Ga2STe2 (I41md) / HSE06 / ΔE<sub>f</sub> -0.48 eV atom⁻¹